Computed values

With SevenNet-0 (machine-learned potential), we obtain for a neutral Pt vacancy in Sc4PtAu3 (space group Pmmm) (32-atom cell, from the pure elements) a formation energy of 2.11 eV. With r2SCAN+SOC, we obtain for neutral N in an interstitial position in Zr2Ta4C5Si (space group Pm, #6) (supercell size: 24 atoms, reference: pure elements) a formation energy of 0.24 eV. Calculations on neutral O in an interstitial position in InGaSSe (space group C2/m, #12) (supercell size: 24 atoms, reference: pure elements) with rVV10 yield a formation energy of -1.23 eV. With r2SCAN, we obtain for a neutral In-on-Te antisite in AgCuIn2Se2Te2 (space group C2) (32-atom cell, from the pure elements) a formation energy of 1.62 eV. With HSE06, we obtain for a neutral missing Pd atom in Ta3Pd2 (space group I4/mmm, #139) (25-site supercell, μ_Pd at the Pd-rich limit) (remark: doubtful: it includes the strain energy of another functional's geometry) a formation energy of 2.61 eV. With AM05, we obtain for a neutral Ba vacancy in BaSrAgSb (space group F-43m) (32-atom cell, from the pure elements) (remark: doubtful: it includes the strain energy of another functional's geometry) a formation energy of 2.61 eV. With r2SCAN+rVV10, we obtain for a neutral missing S atom (site 3 of 3) in Sc8P3S4 (space group C2/m, #12) (supercell size: 30 atoms, reference: pure elements) (remark: doubtful: it includes the strain energy of another functional's geometry) a formation energy of 4.90 eV. With HSE06, we obtain for neutral H in an interstitial position in YMnPt6 (space group P4/mmm, #123) (supercell size: 32 atoms, reference: pure elements) (remark: doubtful: it includes the strain energy of another functional's geometry) a formation energy of 0.10 eV. Calculations on a neutral missing Se atom (site 2 of 3) in Zn7Se6Te (space group Imm2, #44) (supercell size: 28 atoms, reference: pure elements) with HSE06 (remark: doubtful: it includes the strain energy of another functional's geometry) yield a formation energy of 3.59 eV. Calculations on neutral C in an interstitial position in TiNi2Al5 (space group I4/mmm, #139) (supercell size: 32 atoms, reference: pure elements) with HSE06 (remark: doubtful: it includes the strain energy of another functional's geometry) yield a formation energy of 0.68 eV. Calculations on a neutral missing Cu atom (site 2 of 3) in RuCu3Al4 (space group P4/mmm, #123) (supercell size: 32 atoms, reference: pure elements) with r2SCAN+D3(BJ) yield a formation energy of 0.60 eV. Calculations on a neutral Ti-on-Zn antisite (next to 4 Ni and 8 Zn) in Ti2NiZn5 (space group I4/mmm, #139) (supercell size: 32 atoms, reference: pure elements) with r2SCAN yield a formation energy of 0.00 eV. With HSE06, we obtain for a neutral Pt-on-Al antisite (11-fold site) in Pt2Al3 (space group P-3m1, #164) (45-site supercell, μ_Pt at the Pt-rich limit) (remark: doubtful: it includes the strain energy of another functional's geometry) a formation energy of -0.34 eV. Calculations on a neutral Al-on-Cu antisite (next to 4 Al, 1 Cu and 3 Ni) in Ni3Cu3Al2 (space group R3m, #160) (supercell size: 32 atoms, reference: pure elements) with HSE06 (remark: doubtful: it includes the strain energy of another functional's geometry) yield a formation energy of -0.43 eV. Calculations on a neutral missing Pd atom (next to 2 Hf, 4 Pd and 6 Zn) in HfPd6Zn5 (space group Cmmm, #65) (supercell size: 36 atoms, reference: pure elements) with r2SCAN yield a formation energy of 2.01 eV. With HSE06, we obtain for a neutral Cu vacancy in Sr3Rh7Cu2 (space group C2/m) (36-atom cell, from the pure elements) (remark: doubtful: it includes the strain energy of another functional's geometry) a formation energy of 1.18 eV. With PBEsol+D3(BJ), we obtain for a neutral O interstitial in Rb2HgC4N4 (space group I41/amd) (44-atom cell, from the pure elements) (remark: doubtful: it includes the strain energy of another functional's geometry) a formation energy of 2.59 eV. Calculations on neutral N in an interstitial position in Ti3Mo2Al (space group P4/mmm, #123) (supercell size: 24 atoms, reference: pure elements) with PBEsol yield a formation energy of -2.04 eV. Calculations on a neutral missing Ge atom in Cs2Hg3Ge2S8 (space group P-1, #2) (supercell size: 30 atoms, reference: pure elements) with LDA (remark: doubtful: it includes the strain energy of another functional's geometry) yield a formation energy of 2.80 eV. With HSE06, we obtain for a neutral Hf vacancy in In2HfSe3 (space group P21/m) (48-atom cell, from the pure elements) (remark: doubtful: it includes the strain energy of another functional's geometry) a formation energy of 4.60 eV. With HSE06, we obtain for a neutral missing O atom (site 5 of 10) in NbSeO5 (space group P1, #1) (supercell size: 28 atoms, reference: pure elements) (remark: doubtful: it includes the strain energy of another functional's geometry) a formation energy of 0.26 eV. Calculations on a neutral Se interstitial in Sc6Te2Se (space group C2/m) (27-atom cell, from the pure elements) with r2SCAN yield a formation energy of -1.32 eV. With PBEsol, we obtain for a neutral missing Ca atom (next to 1 As, 3 Br and 2 P) in Ca4PAsBr2 (space group P2/m, #10) (supercell size: 32 atoms, reference: pure elements) a formation energy of 4.60 eV. With r2SCAN, we obtain for a neutral Al-on-Mo antisite in TiMoAl6 (space group P4/mmm) (32-atom cell, from the pure elements) a formation energy of 2.12 eV.